Computed values

According to DFT-r2SCAN, Sc2HfP2 in P4/mbm has a theoretical electronic band gap E$_{g}$ with SOC included of 0.00 eV.

At the DFT-r2SCAN level, PtMgGe in #216 shows an imaginary part of the interband dielectric function at 3 eV of 3.4 and an imaginary part of the interband dielectric function at 5 eV of 6.8.

According to DFT-r2SCAN, W$_{2}$RuSe$_{4}$ in #2 has an energy above the ground-state hull of 0.0 meV per atom, an energy of cohesion of 5.17 eV atom⁻¹, a density ρ of 8.56 g/cc and a spin-orbit-corrected formation energy per atom of -0.528 eV atom⁻¹.

According to DFT-HSE06, CH$_{3}$ON$_{5}$ in #9 has a theoretical min. direct gap of 4.50 eV and a theoretical electronic band gap E$_{g}$ with SOC included of 4.50 eV.

At the DFT-r2SCAN level, AlIn$_{2}$Pd$_{4}$Y in #166 shows an ω$_{p}$ of 5.87 eV, a root-mean-square Fermi velocity of 8.09 ×10⁵ m/s, a ρ$_{0λ}$ product of 11.9 ×10⁻¹⁶ Ω m², a smallest principal plasma frequency of 5.33 eV, a maximum plasma energy ħω_p of 6.12 eV and a resistivity–mean free path product along the best axis of 10.9 ×10⁻¹⁶ Ω m².

At the r2SCAN+rVV10 level, PtTe2Br in C2/m shows an EFG tensor eigenvalue V$_{zz}$ for Te of 12.9 ×10²¹ V/m², a (V$_{xx}$ − V$_{yy}$)/V$_{zz}$ at the Te site of 0.05, an EFG tensor eigenvalue V$_{zz}$ for Br of 17.7 ×10²¹ V/m², a (V$_{xx}$ − V$_{yy}$)/V$_{zz}$ at the Br site of 0.06, an absolute value of the nuclear quadrupole coupling constant of bromine of 132 MHz and a highest nuclear quadrupole resonance frequency of bromine of 66.1 MHz.

At the r2SCAN+rVV10 level, SnCa$_{11}$Sb$_{9}$ in #45 shows a Fermi-level density of states of 0.32 per eV per atom.

According to DFT-r2SCAN, ZnRu$_{4}$Ti$_{3}$ in #123 has an EFG tensor eigenvalue V$_{zz}$ for Zn of -0.80 ×10²¹ V/m², a (V$_{xx}$ − V$_{yy}$)/V$_{zz}$ at the Zn site of 0.00, an absolute value of the nuclear quadrupole coupling constant of zinc of 2.37 MHz and a highest nuclear quadrupole resonance frequency of zinc of 0.711 MHz.